With PET-OMat-S (machine-learned potential), we obtain for a neutral As vacancy (site 2 of 3) in Sr2AgCu3As4 [P-4m2] (30-atom cell, from the pure elements) a formation energy of 0.56 eV. With r2SCAN+rVV10, we obtain for P$_\text{Se}$ in SrFe$_{2}$OSe$_{2}$ [No. 59] (1 out of 8) (remark: not the ground state) a substitution energy of 1.38 eV. Calculations on GaAl3N4 [I-42m] with r2SCAN yield a lattice constant a of 4.402 Å and a lattice constant c of 8.800 Å. With TPSS, we obtain for Na3AsS4 [Pmn21] (remark: doubtful: it includes the strain energy of another functional's geometry) a formation energy of -0.77 eV per atom. Calculations on neutral Ni$_\text{Si}$ in SrNi$_{3}$Si$_{2}$ [No. 194] (36-site supercell) with r2SCAN yield a mean outward shift of the defect site's first shell of neighbours of 0.008 Å and a largest shift of a host atom of 0.083 Å. With r2SCAN+D3(BJ), we obtain for neutral H$_\text{i}$ in Rb$_{2}$Pt$_{3}$S$_{4}$ [No. 69] (36-atom supercell, elemental reference states) a formation energy of 1.57 eV. With r2SCAN, we obtain for Ag$_\text{Ca}$ in infinite-layer CaCuO$_{2}$ (1 out of 8) a lattice constant a of 3.813 Å, a lattice constant c of 3.208 Å, a mean distance from the doped site to its 8 nearest neighbours of 2.608 Å and a change in volume per atom of 0.333 %. Calculations on a 2D slab of CoTeS [No. 156] (N = 4 layers) with rVV10 (remark: doubtful) yield a work function of 4.65 eV. With PBEsol, we obtain for As$_\text{O}$ (next to 4 Cu) in Ag$_{2}$Cu$_{2}$O$_{3}$ [No. 70] (1 out of 12) a density of states within about 0.4 eV of the Fermi level of 0.311 states/eV per atom, a net spin moment of the cell of 0.000 μB and a largest spin moment on one atom of 0.000 μB. Calculations on the (10$\bar{1}$1) face of TiNi$_{6}$Ge$_{6}$ [No. 191] (11.3 Å thick film) with r2SCAN yield a density of states within about 0.2 eV of the Fermi level of 0.695 states/eV per atom, a spin polarisation near the Fermi level of -5.71 % and a largest spin moment on one atom of 0.210 μB. Calculations on a neutral Al vacancy in NbPd9Al2 [P4/mmm] (48-atom cell) with r2SCAN yield a density of states within about 0.4 eV of the Fermi level of 0.541 states/eV per atom. With r2SCAN, we obtain for Co3Pd [P63/mmc] a volume of 11.9 Å³ per atom.